First-principles data

am-InGaZnO$_4$ with a surface OH concentration of 6.9 per nm², Zr atom (in C7H11NZr; bonded to N and 5 C, and to 3 O of the surface) of the adsorbed product of the step O-H* + O-Zr(C5H5)(NMe2)2* → (O)2Zr(C5H5)(NMe2)* + HNMe2 (earlier: ZrCp(NMe2)3 binds at O-H and loses NMe2 as HNMe2), surface coverage 0.86 nm⁻² | r²SCAN ΔSCF on r²SCAN+rVV10 geometries (remark: its lab check passed, but had no case like this; one small patch, and a learned potential made the glass; the surface is metastable, as it has a lower form; its calibration, in a metal, may not carry over; the product may have lower forms; less sure for a transition metal in a compound) | Zr 3d5/2 BE (vs. E$_{vac}$ of the adsorbate-free surface, one-point calibration to experiment) 186.26 eV
hydroxylated monoclinic ($\bar{1}$11) HfO$_2$ with surface densities of 2.3 × 10¹⁴ cm⁻² terminal OH, 2.3 × 10¹⁴ cm⁻² bridging OH and 2.3 × 10¹⁴ cm⁻² H$_2$O, Zr atom (in C9H17N2Zr; bonded to 2 N and 5 C, and to 2 O of the surface) of the adsorbed product of the step O-H* + ZrCp(NMe2)3 → O-Zr(C5H5)(NMe2)2* + HNMe2, surface coverage 0.76 nm⁻² | HSE06 ΔSCF on r²SCAN+rVV10 geometries (remark: its lab check passed, but had no case like this; its calibration, in a metal, may not carry over; the product may have lower forms; less sure for a transition metal in a compound) | Zr 3d5/2 BE (vs. E$_{vac}$ of the adsorbate-free surface, one-point calibration to experiment) 185.44 eV